Relaxed structures from a DFT study of Ta on Hf's site near the interface of amorphous HfO2 on amorphous SiO2

They can include metastable forms and reference structures, such as a clean host or a free molecule. Learned potentials proposed many of the starting structures, and made any amorphous part.

A periodic cell (Hf39O150Si35Ta, charge -1, net moment 2 μB), relaxed in r2SCAN:
225
Lattice="11 0 0 0 11 0 0 0 24.3671" pbc="T T T"
Ta 3.247 10.659 0.069
Si 7.884 2.413 0.264
O 6.924 3.744 0.272
Hf 8.064 7.346 0.279
O 1.107 3.306 0.618
O 6.907 1.247 0.882
Hf 4.544 7.704 0.894
O 1.346 7.772 0.97
O 9.236 2.781 1.103
Hf 10.485 4.547 1.185
O 1.747 0.104 1.315
O 6.39 8.104 1.428
O 9.092 8.739 1.38
O 8.756 5.849 1.538
Hf 7.259 10.097 1.49
Hf 10.806 10.524 1.477
O 4.015 0.842 1.773
O 3.624 9.239 1.753
O 8.952 0.218 1.908
Hf 2.273 2.046 1.993
O 0.69 5.653 2.311
O 3.628 6.639 2.331
O 4.137 3.33 2.515
O 0.113 1.25 2.73
Hf 5.622 1.917 2.662
O 0.244 9.115 2.883
O 5.831 10.766 2.899
O 7.362 2.952 2.97
Hf 1.65 7.502 3
Hf 9.231 1.892 3.139
O 9.842 4.022 3.245
Hf 7.913 4.916 3.348
O 1.493 3.298 3.438
Hf 9.4 8.297 3.42
O 7.665 9.255 3.354
Hf 3.697 10.387 3.417
O 5.995 5.529 3.488
Hf 4.074 5.081 3.644
O 2.554 0.953 3.865
Hf 0.451 4.904 4.306
O 10.971 7.046 4.323
O 2.811 8.659 4.286
O 8.209 0.604 4.375
O 8.423 6.722 4.368
O 2.264 5.883 4.494
O 5.442 1.622 4.633
Hf 6.622 10.171 4.838
Hf 1.221 1.924 5.022
O 10.093 2.251 5.158
O 4.611 10.187 5.174
O 3.98 3.842 5.314
O 9.444 9.088 5.319
O 7.707 4.338 5.445
O 6.146 8.235 5.357
O 4.524 6.273 5.5
Hf 6.644 6.253 5.539
O 0.363 0.103 5.692
O 1.363 3.832 5.842
O 10.239 5.235 6.007
Hf 4.156 8.329 6.048
Hf 9.268 0.266 6.051
Hf 9.876 7.233 6.164
Hf 4.541 2.174 6.325
Hf 2.837 5.113 6.543
O 2.521 1.606 6.607
Hf 9.157 3.546 6.572
O 7.34 10.606 6.678
O 8.086 6.75 7.038
O 8.451 1.764 7.147
O 0.502 7.95 7.126
Hf 0.849 9.991 7.239
O 2.806 9.681 7.304
O 3.188 6.986 7.404
O 4.951 0.517 7.515
O 5.997 2.839 7.605
O 9.831 10.275 7.772
O 3.487 3.657 7.93
O 5.11 8.698 7.854
O 0.042 2.995 8
O 1.317 5.439 8.036
Hf 6.833 0.924 8.216
O 5.823 5.718 8.157
Hf 1.88 2.211 8.474
O 8.84 4.204 8.466
O 0.942 0.418 8.673
Hf 1.731 7.34 8.777
Hf 7.811 5.986 8.913
Hf 4.055 10.294 8.893
Hf 5.159 3.971 9.225
Hf 10.86 4.591 9.22
O 9.805 6.441 9.274
Hf 4.943 7.337 9.307
O 3.373 1.238 9.481
O 8.481 1.072 9.649
O 3.222 8.463 9.636
O 0.465 8.888 9.559
O 6.134 10.391 9.569
Hf 10.143 10.764 9.727
O 6.976 7.555 9.808
O 3.767 5.789 9.91
O 6.007 2.15 10.059
O 6.932 4.575 10.2
O 1.429 3.492 10.267
O 1.081 6.224 10.5
Hf 8.012 2.867 10.573
O 9.101 9.237 10.65
O 9.88 3.654 10.885
Hf 10.446 7.637 10.879
O 4.035 3.614 10.991
Hf 7.088 9.316 10.971
O 10.892 0.858 11.145
O 5.155 8.304 11.3
O 3.916 10.556 11.26
Hf 4.234 1.635 11.362
Hf 2.615 5.029 11.407
Hf 0.314 2.581 11.883
O 9.03 6.623 11.943
Si 4.216 9.287 12.208
O 7.345 10.856 12.153
O 2.42 1.882 12.354
O 7.876 2.4 12.442
O 0.395 7.937 12.562
O 5.442 1.542 12.907
O 3.495 5.906 12.95
Si 7.005 1.157 13.035
O 1.028 4.323 12.98
O 7.29 8.204 12.994
O 2.98 8.688 13.067
Si 8.439 7.072 13.349
O 5.238 9.736 13.427
O 0.346 1.876 13.773
Si 1.886 1.442 13.854
Si 0.099 7.641 14.109
O 2.073 10.879 14.061
O 7.727 5.897 14.201
Si 6.182 8.654 14.152
O 9.628 4.152 14.25
Si 4.303 6.05 14.324
O 9.496 7.843 14.318
Si 0.226 4.574 14.409
O 5.362 7.297 14.404
Si 2.374 9.361 14.426
O 7.439 0.888 14.573
O 5.036 4.62 14.594
O 0.426 6.158 14.621
O 2.766 2.245 14.931
O 1.024 8.657 14.953
Si 8.4 4.76 15.144
O 7.049 9.352 15.33
O 3.396 6.318 15.665
O 3.431 9.332 15.661
O 7.187 3.849 15.771
O 0.653 3.922 15.831
Si 7.577 10.854 15.78
Si 5.563 3.968 15.985
Si 3.315 2.075 16.437
O 4.868 2.545 16.367
O 9.182 5.42 16.398
O 9.072 10.962 16.413
O 3.015 0.57 16.922
O 0.162 1.529 16.933
O 6.606 0.288 16.988
Si 4.105 6.293 17.127
Si 3.288 10.003 17.129
Si 0.781 3.032 17.168
O 5.034 4.949 17.191
O 2.386 2.969 17.432
O 5.159 7.506 17.36
Si 9.89 0.746 17.58
Si 8.845 5.813 17.916
O 7.504 6.657 17.909
O 2.239 9.129 18.001
O 4.601 9.961 18.015
Si 6.085 10.451 18.248
O 2.978 6.528 18.269
O 9.033 1.897 18.385
O 0.015 3.595 18.504
O 10.046 6.685 18.526
Si 6.349 7.588 18.456
O 6.936 9.098 18.534
O 10.32 10.669 18.707
O 8.556 4.476 18.771
Si 2.494 7.897 19.037
Si 9.54 3.256 19.136
O 6.089 0.385 19.529
O 1.132 7.588 19.789
O 5.845 7.059 19.908
Si 10.571 7.281 19.927
O 3.583 8.323 20.172
Si 9.917 10.27 20.232
O 9.806 8.657 20.314
O 8.487 10.922 20.622
Si 7.035 0.601 20.796
O 9.464 3.151 20.768
O 7.07 2.203 20.935
Si 4.717 7.508 20.987
O 10.358 6.154 21.075
O 0.051 10.846 21.219
O 3.974 6.189 21.605
Si 8.165 3.06 21.749
O 5.487 8.422 22.095
O 6.298 10.955 22.071
O 7.47 4.473 22.199
Si 0.636 0.306 22.656
O 0.777 1.95 22.657
O 2.374 4.097 22.659
Si 10.543 6.391 22.673
Si 3.582 5.169 22.809
O 0.994 7.173 22.773
O 2.157 10.743 22.86
Si 6.14 9.64 22.969
O 8.431 2.202 23.108
O 4.906 4.308 23.119
O 9.318 7.29 23.165
Si 6.433 4.727 23.446
Si 1.8 2.833 23.545
O 10.565 5.094 23.633
O 3.228 8.563 23.744
O 7.504 9.278 23.764
Si 2.037 7.469 23.946
O 10.715 10.764 23.862
O 6.397 6.258 23.958
O 3.148 6.165 24.062
O 2.944 1.909 24.225
O 5.216 9.998 24.261

A periodic cell (Hf39O150Si35Ta, charge +1), relaxed in HSE06:
225
Lattice="11 0 0 0 11 0 0 0 24.3671" pbc="T T T"
Ta 3.27 10.698 0.079
Si 7.867 2.425 0.297
O 6.875 3.729 0.346
Hf 7.969 7.358 0.285
O 1.081 3.258 0.594
Hf 4.521 7.568 0.842
O 6.91 1.252 0.925
O 1.375 7.75 1.014
O 9.209 2.807 1.143
Hf 10.492 4.536 1.16
O 1.782 10.85 1.342
O 6.317 8.166 1.364
O 9.028 8.738 1.36
Hf 10.761 10.432 1.444
Hf 7.259 10.126 1.514
O 8.694 5.88 1.596
O 3.865 9.301 1.612
O 3.972 0.858 1.762
O 8.953 0.195 1.917
Hf 2.149 1.942 2.027
O 0.699 5.584 2.309
O 3.671 6.591 2.315
O 0.122 1.212 2.55
O 4.155 3.353 2.559
Hf 5.608 1.931 2.702
O 0.156 9.032 2.875
O 5.83 10.795 2.9
O 7.376 2.935 3.03
Hf 1.584 7.445 3.02
Hf 9.247 1.868 3.14
O 9.812 4.034 3.248
Hf 7.922 4.895 3.349
Hf 9.326 8.223 3.419
O 7.611 9.208 3.352
Hf 3.695 10.336 3.362
O 1.444 3.204 3.454
Hf 4.094 5.065 3.681
O 6.049 5.494 3.681
O 2.511 0.884 3.856
O 2.806 8.635 4.167
Hf 0.461 4.837 4.318
O 10.931 6.974 4.299
O 8.229 0.568 4.362
O 8.359 6.655 4.4
O 2.267 5.846 4.478
O 5.421 1.608 4.654
Hf 6.618 10.149 4.846
Hf 1.255 1.876 5.102
O 10.126 2.234 5.123
O 4.609 10.125 5.119
O 3.989 3.845 5.332
O 9.433 9.027 5.292
O 6.16 8.184 5.433
O 7.725 4.399 5.471
O 4.522 6.27 5.563
O 0.366 0.082 5.738
O 1.386 3.808 5.845
Hf 6.593 6.247 5.754
O 10.263 5.204 6.005
Hf 9.271 0.23 6.058
Hf 4.123 8.338 6.08
Hf 9.911 7.204 6.168
Hf 4.55 2.177 6.362
Hf 9.181 3.533 6.599
Hf 2.833 5.093 6.581
O 2.541 1.595 6.652
O 7.345 10.596 6.664
O 8.463 1.75 7.116
O 8.14 6.786 7.073
O 0.52 7.939 7.104
O 2.81 9.675 7.299
Hf 0.843 9.976 7.312
O 3.148 6.986 7.378
O 4.964 0.504 7.508
O 6.019 2.833 7.603
O 5.101 8.671 7.84
O 9.823 10.27 7.783
O 3.514 3.641 7.935
O 0.054 2.997 7.992
O 5.912 5.749 8.034
O 1.34 5.417 8.05
Hf 6.84 0.923 8.223
Hf 1.89 2.205 8.535
O 8.859 4.209 8.468
O 0.929 0.433 8.706
Hf 1.736 7.33 8.779
Hf 7.869 6.012 8.947
Hf 4.078 10.288 8.911
Hf 5.184 3.965 9.239
Hf 10.879 4.578 9.244
O 9.864 6.439 9.264
Hf 4.962 7.335 9.329
O 3.391 1.216 9.496
O 0.496 8.893 9.511
O 8.489 1.102 9.627
O 3.243 8.44 9.62
O 6.135 10.383 9.552
Hf 10.123 10.804 9.748
O 6.983 7.559 9.802
O 3.859 5.745 9.891
O 6.026 2.166 10.043
O 6.936 4.606 10.173
O 1.44 3.478 10.279
O 1.137 6.227 10.505
Hf 8.025 2.889 10.566
O 9.124 9.236 10.633
O 9.899 3.651 10.883
Hf 10.492 7.663 10.883
O 4.046 3.594 10.982
Hf 7.105 9.311 10.979
O 10.884 0.871 11.164
O 5.158 8.308 11.289
O 3.93 10.543 11.275
Hf 4.232 1.621 11.4
Hf 2.649 5.022 11.428
Hf 0.321 2.58 11.934
O 9.088 6.606 11.891
O 7.393 10.886 12.08
Si 4.247 9.287 12.236
O 2.433 1.89 12.39
O 7.897 2.424 12.422
O 0.439 7.979 12.548
O 5.487 1.528 12.892
O 3.531 5.912 12.942
O 7.328 8.162 12.914
Si 7.055 1.158 13
O 1.054 4.324 12.991
O 3.042 8.707 13.143
Si 8.487 7.045 13.298
O 5.328 9.723 13.4
O 0.366 1.869 13.802
Si 1.909 1.454 13.903
O 7.755 5.876 14.128
Si 0.139 7.672 14.095
Si 6.258 8.616 14.109
O 2.131 10.898 14.094
O 9.66 4.173 14.268
Si 4.331 6.061 14.327
O 9.528 7.831 14.26
Si 0.253 4.606 14.427
O 5.415 7.285 14.382
O 7.553 0.853 14.499
Si 2.419 9.387 14.495
O 5.027 4.621 14.603
O 0.473 6.188 14.59
O 2.771 2.274 14.974
O 1.044 8.686 14.957
Si 8.404 4.775 15.129
O 7.197 9.282 15.233
O 3.436 6.376 15.66
Si 7.592 10.812 15.703
O 7.187 3.87 15.753
O 3.444 9.376 15.754
O 0.667 3.986 15.861
Si 5.568 3.999 16.002
O 4.851 2.603 16.428
O 9.134 5.491 16.376
Si 3.304 2.115 16.489
O 8.999 10.985 16.486
O 6.402 0.164 16.717
O 0.113 1.601 16.902
O 2.997 0.612 16.971
Si 4.126 6.348 17.13
Si 0.759 3.08 17.191
O 5.077 5.024 17.184
Si 3.288 10.057 17.224
O 5.147 7.581 17.412
O 2.357 3 17.473
Si 9.88 0.795 17.58
Si 8.817 5.85 17.904
O 7.504 6.731 17.959
O 2.242 9.153 18.069
Si 6.078 10.522 18.141
O 4.556 10.082 18.195
O 2.987 6.551 18.264
O 9.023 1.921 18.408
O 10.985 3.623 18.532
O 10.047 6.672 18.52
Si 6.352 7.67 18.488
O 6.92 9.185 18.512
O 8.518 4.5 18.732
O 10.403 10.723 18.672
Si 9.498 3.294 19.137
Si 2.487 7.891 19.061
O 6.403 0.65 19.208
O 1.125 7.553 19.799
Si 10.558 7.294 19.904
O 5.879 7.169 19.964
O 3.544 8.28 20.243
O 9.808 8.69 20.247
Si 9.995 10.293 20.176
O 8.642 0.057 20.607
Si 7.133 0.601 20.619
O 9.35 3.202 20.771
Si 4.692 7.465 21.018
O 6.986 2.13 21.098
O 10.311 6.212 21.094
O 0.152 10.766 21.194
O 3.994 6.078 21.555
O 6.316 10.595 21.56
Si 8.093 3.062 21.789
O 7.367 4.46 22.264
O 5.358 8.279 22.283
Si 0.63 0.257 22.64
O 0.759 1.897 22.641
O 2.347 4.034 22.66
Si 10.456 6.482 22.678
Si 3.537 5.126 22.776
O 0.877 7.31 22.817
Si 6.061 9.666 22.811
O 2.142 10.708 22.927
O 9.181 7.325 23.148
O 8.445 2.256 23.162
O 4.823 4.269 23.217
Si 1.771 2.776 23.529
Si 6.349 4.688 23.518
O 10.529 5.207 23.676
O 3.168 8.612 23.811
O 7.316 9.366 23.793
O 5.047 10.49 23.791
O 10.709 10.724 23.848
Si 1.984 7.504 23.941
O 3.077 6.192 23.969
O 6.282 6.209 24.084
O 2.887 1.801 24.23

A periodic cell (Hf39O150Si35Ta, net moment 1 μB), relaxed in HSE06:
225
Lattice="11 0 0 0 11 0 0 0 24.3671" pbc="T T T"
Ta 3.242 10.663 0.069
Hf 8.049 7.361 0.24
Si 7.877 2.42 0.261
O 6.923 3.75 0.271
O 1.093 3.294 0.608
O 6.905 1.266 0.904
Hf 4.53 7.711 0.889
O 1.39 7.734 0.979
O 9.219 2.801 1.114
Hf 10.507 4.537 1.167
O 1.744 0.068 1.335
O 6.379 8.098 1.401
O 9.065 8.74 1.372
Hf 7.241 10.094 1.484
Hf 10.789 10.509 1.463
O 8.725 5.864 1.58
O 4 0.859 1.804
O 3.642 9.25 1.757
O 8.938 0.208 1.902
Hf 2.228 2.009 2
O 0.688 5.637 2.312
O 3.676 6.626 2.346
O 4.159 3.369 2.535
O 0.094 1.244 2.691
Hf 5.609 1.925 2.67
O 0.208 9.072 2.852
O 5.835 10.771 2.908
O 7.358 2.977 2.997
Hf 1.645 7.494 2.998
Hf 9.218 1.878 3.129
O 9.808 4.045 3.248
Hf 7.925 4.923 3.309
O 7.636 9.215 3.338
O 1.453 3.27 3.437
Hf 9.367 8.251 3.395
Hf 3.7 10.394 3.416
Hf 4.091 5.082 3.667
O 6.048 5.513 3.683
O 2.524 0.939 3.875
Hf 0.458 4.889 4.3
O 10.956 7.027 4.304
O 2.799 8.663 4.28
O 8.201 0.587 4.364
O 8.377 6.674 4.379
O 2.274 5.871 4.484
O 5.393 1.626 4.627
Hf 6.637 10.133 4.834
Hf 1.209 1.914 5.041
O 10.079 2.256 5.142
O 4.635 10.149 5.16
O 3.974 3.861 5.329
O 9.425 9.06 5.284
O 6.155 8.183 5.418
O 7.712 4.416 5.458
O 4.52 6.276 5.57
O 0.341 0.109 5.707
Hf 6.588 6.252 5.726
O 1.361 3.832 5.835
O 10.249 5.234 5.992
Hf 9.251 0.275 6.054
Hf 9.892 7.233 6.147
Hf 4.105 8.344 6.062
Hf 4.521 2.176 6.332
O 2.506 1.611 6.621
Hf 9.163 3.563 6.575
Hf 2.814 5.109 6.566
O 7.336 10.614 6.666
O 8.437 1.782 7.129
O 8.126 6.791 7.066
O 0.49 7.968 7.117
O 2.791 9.682 7.309
Hf 0.831 10.006 7.261
O 3.137 6.999 7.385
O 4.943 0.52 7.514
O 5.984 2.843 7.591
O 5.088 8.69 7.846
O 9.818 10.29 7.77
O 3.483 3.656 7.932
O 0.042 3.01 7.995
O 1.31 5.446 8.045
O 5.889 5.754 8.046
Hf 6.822 0.934 8.213
Hf 1.873 2.215 8.497
O 8.853 4.233 8.454
O 0.921 0.435 8.684
Hf 1.711 7.357 8.773
Hf 7.845 6.012 8.938
Hf 4.059 10.295 8.901
Hf 5.165 3.972 9.221
Hf 10.862 4.592 9.235
O 9.831 6.446 9.298
Hf 4.948 7.346 9.316
O 3.365 1.229 9.485
O 0.463 8.905 9.546
O 8.468 1.094 9.637
O 3.226 8.447 9.63
O 6.128 10.394 9.561
Hf 10.124 10.79 9.733
O 6.969 7.564 9.807
O 3.845 5.754 9.891
O 6.004 2.169 10.04
O 6.926 4.595 10.166
O 1.421 3.498 10.273
O 1.12 6.245 10.502
Hf 8.001 2.874 10.579
O 9.101 9.248 10.646
O 9.871 3.654 10.88
Hf 10.459 7.662 10.895
O 4.027 3.601 10.973
Hf 7.088 9.324 10.981
O 10.87 0.878 11.145
O 5.152 8.312 11.29
O 3.915 10.549 11.255
Hf 4.213 1.629 11.376
Hf 2.634 5.035 11.407
Hf 0.306 2.59 11.904
O 9.037 6.641 11.929
O 7.356 10.871 12.136
Si 4.217 9.288 12.211
O 2.408 1.879 12.363
O 7.866 2.409 12.44
O 0.4 7.945 12.573
O 5.447 1.536 12.891
O 3.52 5.902 12.938
Si 7.008 1.158 13.032
O 1.036 4.326 12.982
O 7.3 8.204 12.98
O 2.987 8.697 13.075
Si 8.448 7.072 13.341
O 5.256 9.732 13.41
O 0.342 1.882 13.781
Si 1.876 1.438 13.867
O 2.048 10.873 14.048
Si 0.103 7.642 14.118
Si 6.196 8.652 14.143
O 7.741 5.89 14.177
O 9.639 4.157 14.253
Si 4.322 6.05 14.32
O 9.5 7.838 14.31
Si 0.235 4.577 14.418
O 5.378 7.297 14.389
Si 2.37 9.366 14.432
O 7.448 0.882 14.561
O 5.046 4.62 14.586
O 0.433 6.159 14.617
O 2.766 2.224 14.939
O 1.027 8.655 14.96
Si 8.405 4.764 15.139
O 7.07 9.351 15.309
O 3.418 6.324 15.655
O 3.425 9.355 15.662
O 0.66 3.926 15.836
O 7.19 3.854 15.758
Si 7.59 10.851 15.769
Si 5.569 3.968 15.979
Si 3.321 2.074 16.445
O 4.869 2.55 16.358
O 9.172 5.433 16.391
O 9.078 10.97 16.408
O 3.025 0.577 16.945
O 0.168 1.534 16.928
O 6.602 0.271 16.964
Si 4.117 6.29 17.121
Si 3.289 10.01 17.138
Si 0.788 3.032 17.171
O 5.04 4.946 17.181
O 2.392 2.973 17.432
O 5.174 7.495 17.364
Si 9.9 0.75 17.573
Si 8.851 5.809 17.916
O 7.514 6.652 17.933
O 2.244 9.128 18.003
O 4.606 9.952 18.014
Si 6.089 10.444 18.231
O 2.987 6.529 18.253
O 9.044 1.895 18.38
O 0.026 3.587 18.508
O 10.055 6.675 18.524
Si 6.358 7.587 18.461
O 6.94 9.096 18.526
O 10.33 10.675 18.7
O 8.571 4.468 18.762
Si 2.501 7.889 19.026
Si 9.549 3.25 19.131
O 6.111 0.391 19.5
O 1.143 7.57 19.779
O 5.857 7.072 19.917
Si 10.582 7.279 19.915
O 3.582 8.309 20.17
Si 9.928 10.269 20.219
O 9.827 8.658 20.299
O 8.498 10.912 20.617
Si 7.044 0.583 20.774
O 9.461 3.14 20.762
O 7.071 2.18 20.947
Si 4.714 7.498 20.981
O 10.367 6.166 21.078
O 0.057 10.841 21.216
O 3.978 6.17 21.588
Si 8.167 3.042 21.742
O 6.295 10.921 22.032
O 5.461 8.398 22.118
O 7.475 4.454 22.19
Si 0.646 0.302 22.644
O 0.789 1.945 22.649
O 2.386 4.088 22.676
Si 10.548 6.415 22.666
Si 3.594 5.161 22.796
O 1.001 7.177 22.779
O 2.167 10.749 22.861
Si 6.122 9.633 22.953
O 8.433 2.204 23.116
O 4.913 4.302 23.111
O 9.334 7.319 23.162
Si 6.44 4.715 23.428
Si 1.806 2.821 23.542
O 10.551 5.132 23.652
O 3.222 8.575 23.755
O 7.483 9.27 23.757
O 6.421 6.242 23.94
Si 2.053 7.462 23.938
O 10.732 10.766 23.858
O 3.174 6.173 24.044
O 5.213 10.026 24.246
O 2.927 1.891 24.25

A periodic cell (Hf39O150Si35Ta, net moment 1 μB), relaxed in HSE06:
225
Lattice="11 0 0 0 11 0 0 0 24.3671" pbc="T T T"
O 7.03 3.686 0.073
Si 7.989 2.374 0.187
Hf 8.041 7.358 0.161
Ta 3.339 10.791 0.232
O 1.233 3.251 0.553
O 0.849 8.74 0.637
O 7.023 1.262 0.929
Hf 4.346 7.615 0.872
O 9.306 2.807 1.074
Hf 10.6 4.616 1.144
O 6.256 8.012 1.229
O 1.694 0.279 1.277
O 9.022 8.716 1.414
Hf 10.851 10.44 1.415
O 8.737 5.824 1.495
Hf 7.263 10.089 1.481
O 4.009 0.928 1.838
O 3.474 9.322 1.821
O 9.01 0.144 1.981
Hf 2.249 2.122 2.076
O 0.667 5.855 2.281
O 4.154 3.398 2.531
O 3.452 6.731 2.452
Hf 5.655 1.972 2.698
O 0.155 1.35 2.875
O 5.829 10.815 2.925
O 7.381 3.023 2.967
O 0.189 9.152 3.02
Hf 9.24 1.88 3.098
O 9.823 4.12 3.222
Hf 7.917 4.971 3.221
Hf 1.615 7.635 3.18
O 7.532 9.159 3.312
O 1.485 3.437 3.407
Hf 9.327 8.307 3.417
Hf 3.722 10.466 3.473
O 5.997 5.52 3.629
Hf 4.026 5.124 3.673
O 2.551 1.023 3.909
Hf 0.399 4.986 4.318
O 8.347 6.686 4.332
O 8.178 0.604 4.362
O 10.917 7.102 4.381
O 2.763 8.765 4.409
O 5.359 1.704 4.629
O 2.202 5.984 4.568
Hf 6.658 10.126 4.847
Hf 1.128 1.969 4.999
O 10.01 2.317 5.155
O 4.667 10.185 5.198
O 3.893 3.904 5.314
O 9.29 9.098 5.32
O 7.664 4.439 5.43
O 6.145 8.195 5.448
O 4.493 6.304 5.558
O 0.293 0.166 5.701
Hf 6.562 6.25 5.681
O 1.286 3.88 5.811
O 10.193 5.298 6.009
Hf 9.205 0.339 6.074
Hf 4.116 8.38 6.114
Hf 9.841 7.298 6.202
Hf 4.458 2.219 6.338
O 2.436 1.655 6.61
Hf 9.101 3.618 6.564
Hf 2.76 5.157 6.575
O 7.303 10.662 6.688
O 8.386 1.839 7.144
O 8.065 6.795 7.057
O 0.464 8.036 7.124
Hf 0.821 10.076 7.25
O 2.773 9.715 7.334
O 3.151 7.024 7.429
O 4.894 0.571 7.524
O 5.926 2.892 7.589
O 9.805 10.328 7.768
O 3.436 3.693 7.928
O 5.077 8.746 7.878
O 0.019 3.053 8.002
O 1.265 5.509 8.025
O 5.841 5.776 8.074
Hf 6.775 0.985 8.222
Hf 1.839 2.251 8.499
O 8.82 4.265 8.461
O 0.895 0.469 8.698
Hf 1.681 7.412 8.785
Hf 7.8 6.036 8.944
Hf 4.032 10.338 8.928
Hf 5.125 4.013 9.232
Hf 10.833 4.633 9.23
O 9.797 6.494 9.268
Hf 4.913 7.371 9.323
O 3.338 1.273 9.496
O 8.436 1.125 9.64
O 3.196 8.486 9.648
O 0.432 8.94 9.571
O 6.101 10.446 9.576
Hf 10.095 10.814 9.738
O 6.941 7.601 9.8
O 3.814 5.785 9.919
O 5.975 2.208 10.041
O 6.892 4.623 10.178
O 1.397 3.543 10.271
O 1.085 6.275 10.491
Hf 7.98 2.904 10.583
O 9.069 9.273 10.649
O 9.846 3.696 10.879
Hf 10.418 7.68 10.893
O 3.998 3.637 10.999
Hf 7.058 9.354 10.983
O 10.828 0.914 11.148
O 5.13 8.334 11.281
O 3.904 10.581 11.251
Hf 4.199 1.664 11.382
Hf 2.608 5.071 11.439
Hf 0.284 2.626 11.89
O 8.987 6.647 11.906
Si 4.188 9.305 12.195
O 7.344 10.883 12.159
O 2.377 1.888 12.339
O 7.854 2.425 12.441
O 0.364 7.907 12.576
O 5.437 1.555 12.895
Si 6.998 1.178 13.046
O 1.033 4.36 12.968
O 3.499 5.905 12.996
O 7.271 8.21 12.979
O 2.933 8.707 13.013
Si 8.408 7.063 13.329
O 5.221 9.736 13.402
Si 1.848 1.435 13.838
O 0.331 1.938 13.776
O 1.946 10.861 13.987
Si 0.068 7.62 14.123
Si 6.174 8.671 14.143
O 7.725 5.872 14.169
O 9.652 4.172 14.275
O 9.466 7.811 14.306
Si 0.249 4.574 14.422
Si 4.332 6.047 14.364
O 5.369 7.311 14.405
Si 2.304 9.363 14.369
O 7.438 0.906 14.577
O 5.074 4.62 14.599
O 0.433 6.154 14.65
O 2.802 2.153 14.901
O 0.982 8.654 14.944
Si 8.412 4.774 15.151
O 7.052 9.381 15.299
O 3.389 9.344 15.562
O 7.225 3.827 15.75
O 3.483 6.303 15.737
O 0.711 3.895 15.812
Si 7.662 10.849 15.753
Si 5.608 3.921 15.966
O 4.945 2.471 16.276
O 9.206 10.909 16.268
Si 3.397 2.017 16.392
O 9.137 5.467 16.415
O 3.106 0.538 16.94
O 0.299 1.452 16.855
Si 3.358 9.964 17.049
O 6.827 0.274 17.058
Si 0.89 2.963 17.114
O 5.069 4.833 17.211
Si 4.21 6.219 17.19
O 2.492 2.943 17.368
O 5.335 7.352 17.44
Si 10.005 0.673 17.464
O 4.768 9.832 17.737
Si 8.949 5.735 17.987
O 2.359 9.106 17.98
O 9.141 1.828 18.233
O 7.646 6.586 18.223
Si 6.166 10.382 18.207
O 3.098 6.512 18.328
O 0.154 3.484 18.467
O 10.218 6.545 18.541
Si 6.449 7.534 18.596
O 7.011 9.051 18.572
O 10.378 10.612 18.631
O 8.711 4.353 18.775
Si 2.603 7.899 19.041
Si 9.684 3.115 19.064
O 5.971 0.284 19.508
O 1.228 7.617 19.768
Si 10.69 7.242 19.91
O 5.902 7.111 20.061
Si 9.887 10.212 20.127
O 3.657 8.381 20.186
O 9.874 8.605 20.232
O 8.408 10.769 20.445
Si 7.005 0.512 20.705
O 9.662 2.87 20.677
O 7.192 2.097 20.831
O 10.512 6.195 21.137
Si 4.721 7.546 21.079
O 10.888 10.883 21.211
Si 8.355 2.859 21.641
O 3.934 6.266 21.676
O 7.816 4.33 22.015
O 6.312 10.955 22.041
O 5.415 8.471 22.236
O 0.968 1.88 22.583
Si 0.427 0.336 22.655
O 5.209 4.23 22.661
Si 10.685 6.618 22.693
O 1.03 7.569 22.681
O 2.614 4.091 22.771
Si 3.881 5.141 22.856
Si 6.118 9.707 23.012
O 1.733 10.312 22.979
O 8.548 2.055 23.052
Si 6.691 4.631 23.151
O 9.42 7.458 23.166
Si 1.974 2.784 23.488
O 6.776 6.156 23.581
Si 1.618 8.732 23.606
O 10.802 5.362 23.719
O 3.225 8.647 23.827
O 7.491 9.336 23.79
O 10.466 0.048 23.89
O 3.095 1.736 24.033
O 3.924 5.933 24.254
O 5.252 10.223 24.304
